compound, space group, functional, B0 [GPa]
InGa3Se3S, P3m1, PBE+D3(BJ), 30